Simulation summary

Ni₂CuBi₄ [P2₁/m], Ag on the Cu site (Ag_{Cu}), 1 in 4 | HSE06 | density of states within about 0.4 eV of the Fermi level: 0.288 states/eV per atom
ordered LaCoGe₀.₅Si₀.₅ [P4mm] | MACE-MPA-0 (machine-learned potential) | elastic constant C44: 22.56 GPa | Poisson's ratio (Hill average): 0.239 | longitudinal speed of sound in a polycrystal: 3.730 km/s | transverse speed of sound in a polycrystal: 2.185 km/s | elastic Debye temperature: 264.3 K
η2-AlCu, Ga on the Al site (Ga_{Al}) (next to 5 Al and 6 Cu), 1 in 15 | SevenNet-l3i5 (machine-learned potential) | substitution energy: 0.16 eV
B₇P₄AsSb₂ [Cm], neutral Li interstitial defect (Liᵢ), 42-atom cell, from the pure elements | PBEsol | defect formation energy: 1.22 eV